Simulation summary

formula; symmetry; method; calculated band-gap energy [eV]
NaCeSn; P63/mmc; HSE06 hybrid DFT; 0.00